Calculated properties

formula & symmetry & system & functional & result \\
\hline
CaS$_3$Sb & R$\bar{3}$ & - & rev-vdW-DF2 & enthalpy of formation -0.9 eV per atom \\
Ba$_3$In$_2$O$_6$ & I4/mmm & -2.4% biaxial strain in the (001) plane & DFT (r2SCAN) & out-of-plane strain ε$_⊥$ for the (001) orientation 1.887 % \\